Computed values

Crystal; Symmetry; Functional; Remark; Formation energy [eV per atom]; experiment
TlGeN2; P63/mmc; MACE-MPA-0 (machine-learned potential); -; 0.87; -
Ru4Ni4Ge3Si5; Pm; r2SCAN; -; -0.45; -
InGaNSb; Pmm2; PBEsol; doubtful: it includes the strain energy of another functional's geometry; 0.10; -
InGaAs2 (indium gallium arsenide); P3m1; PBEsol; -; -0.22; -
TiSi; P63/mmc; PBEsol; -; -0.06; TiSi (Pnma): formation enthalpy -39.2 kcal/mol (298 K)
Al3PAsSb; Cm; r²SCAN+D3(BJ); doubtful: it includes the strain energy of another functional's geometry; -0.49; -
zirconium diselenide; Pa-3; MACE-MPA-0 (machine-learned potential); doubtful: it includes the strain energy of another functional's geometry; -1.03; -
SnGe4STe4; R3m; rev-vdW-DF2; -; -0.19; -
HfNb2CN2; I4mm; LDA; doubtful: it includes the strain energy of another functional's geometry; -1.41; -
TaNb2C3 (tantalum niobium carbide); P2/m; PBE; doubtful: it includes the strain energy of another functional's geometry; -0.64; -
W4S3Se3Te2; P3m1; rev-vdW-DF2; -; -0.53; -
Sm-Ag-Ga compound SmAgGa3; I-4m2; PBE; -; -0.44; -
Ga7YP8 (gallium yttrium phosphide); P3m1; PBEsol; -; -0.43; -
SnGeSe4; P-3m1; r²SCAN+rVV10; doubtful: it includes the strain energy of another functional's geometry; -0.28; -
MoWS4 (molybdenum tungsten sulfide); P-6m2; LDA; -; -1.08; -
CdZnSSe; P3m1; MACE-MPA-0 (machine-learned potential); -; -0.66; -
In3PAsSb; P3m1; r2SCAN; doubtful: it includes the strain energy of another functional's geometry; -0.30; -
BePr3PS4; P-43m; PET-OMat-S (machine-learned potential); -; -1.55; -
W-Ag compound W3Ag; P2/m; LDA; -; 0.44; -
SnGe3Si2N8; Pm; PET-OMat-S (machine-learned potential); -; -0.30; -
Li3SeS2; P4/mmm; PBE; -; -0.71; -
Ti2NbMoAl12; Pmmm; PBEsol; -; -0.39; -
CuSc2Al3O8; P1; PBE; -; -2.82; -
WTeMo2O12; I4mm; PBE; -; -1.69; -
Co2OS; P-6m2; BLYP; -; -0.40; -
cubic HfO2; Fm-3m; PBEsol; -; -3.62; HfO2 (monoclinic, P21/c): formation enthalpy -1144.7 kJ/mol (298 K)
GeSi9; Imm2; PBEsol; -; 0.00; -
LaSc2AlN4 (lanthanum scandium aluminum nitride); I-4m2; r2SCAN; -; -1.42; -
fluorite titania; -; PBEsol; -; -2.86; TiO2 (phase not stated): formation enthalpy -3.25 eV/atom (298 K)
Pt-Co-Fe compound PtCoFe6; R-3m; PET-OMat-S (machine-learned potential); -; -0.06; -
Co4GeTi; P-6m2; r2SCAN; doubtful: it includes the strain energy of another functional's geometry; 0.02; -
As2TaOsO8; I-4; SevenNet-0 (machine-learned potential); -; -1.26; -